DFT results

With BEEF-vdW, we obtain for Ti6PtIn (Pm-3) a density of electronic states g(E) within roughly 0.4 eV on either side of the Fermi level of 1.272 states/eV per atom.

With vdW-DF2, we obtain for a neutral Nb-on-Ta antisite defect (NbTa) (site 4 of 4) in Ta8Nb5 (P-1) (26 atoms/cell) a density of electronic states g(E) within roughly 0.4 eV on either side of the Fermi level of 1.335 states/eV per atom.

Calculations on the (110) surface of Ba2Sr6Ca (C2/m) (10.8 Å film) with r2SCAN yield a density of electronic states g(E) within roughly 0.2 eV on either side of the Fermi level of 1.465 states/eV per atom.

Calculations on O-site S (SO) (site 2 of 2) in β-copper(I) gallium oxide (1-in-16 replacement) with r²SCAN+rVV10 (remark: doubtful: it includes the strain energy of another functional's geometry) yield a ΔE_sub of 1.72 eV.

With HISS, we obtain for a neutral Na monovacancy (VNa) in NaLi4NBr2 (R-3m) (32 atoms/cell) a calculated largest energy gap near the Fermi level of 3.509 eV and a calculated energy of the lowest unoccupied state relative to the highest occupied state of 0.000 eV.

With GAM, we obtain for Pt5In2Ga (Pbam) a formation enthalpy of -0.57 eV/atom.

With r2SCAN, we obtain for a (11-20)-oriented RuNi surface (P3m1) (3.9 Å thin film) a mean nearest-neighbor separation of 2.381 Å, a geometric slab thickness excluding atomic radii of 2.486 Å and a smallest interatomic separation of 2.270 Å.

With SevenNet-l3i5+D3(BJ) (machine-learned potential), we obtain for a sheet of HfPt2S2Se4 (C2/m) (1L nanosheet) a cleavage energy Ecl of 0.56 J m⁻².

Calculations on InB5N4As2 (Cm) with r2SCAN yield an a of 9.994 Å, a lattice constant b of 3.012 Å and a lattice parameter c of 8.760 Å.

With HISS+SOC, we obtain for a sheet of Hf2ZrS4Se2 (Cm) (1L nanosheet) a calculated smallest valence-to-conduction band gap at the same k-point of 1.981 eV and a hole effective mass (harmonic mean over directions) of 0.240 m_e.

Calculations on the neutral Al self-interstitial (Al_i) in TaNi2Al3 (P4/mmm) (24 atoms/cell) with r2SCAN (remark: doubtful: a label or description may not fit the structure that was computed) yield a maximum host-atom displacement of 2.313 Å.

With OFR2, we obtain for Ag-site Mg (MgAg) (next to 12 Ag) in PtAg3 (P-6m2) (16.7% Mg doping) a density of electronic states g(E) within roughly 0.4 eV on either side of the Fermi level of 0.356 states/eV per atom.

With r2SCAN, we obtain for a (010) film of Mn2Rh3Ge (roughly 13 angstroms thick, using the ordered phase's crystallographic axes) a net spin moment of 1.55 μB/atom.

With PBEsol, we obtain for a neutral Bi interstitial in Ti6Bi2N (P-3m1) (27-atom cell) a density of electronic states g(E) within roughly 0.4 eV on either side of the Fermi level of 0.834 states/eV per atom.

Calculations on Mn4Ir2Rh4Pt2AlGa3 (Fmm2) with N12 (remark: doubtful: it includes the strain energy of another functional's geometry) yield a formation enthalpy of -0.53 eV/atom.

With HSE06, we obtain for a (11-20)-oriented TlCoBiCl6 surface (P312) (13.4 Å thin film) a net spin moment of 0.33 μB/atom.